Computed values

When Sn₄Pb₄Se₂SbTe₅ in No. 8 (two dopants in close proximity) is calculated with DFT-r2SCAN, the shortest Sb–Sb distance is 4.448 Å.